According to DD-PBE0 on HSE06 geometries, the vacancy-Cl pair (V(Si)–Cl(C)) in 4H-carborundum (4H polytype, charge 0, spin 1/2, on the hexagonal site of C and the quasi-cubic site of Si, about C1 symmetry, nucleus: C with 3 Si at 1.83 to 1.84 Å, with the most spin) has an isotropic ¹³C hyperfine coupling constant of 83.9 MHz, a b(¹³C) (where A∥ = a + 2b) of 51.5 MHz and an integrated spin magnetization in the atom's Voronoi volume of 0.581 electrons.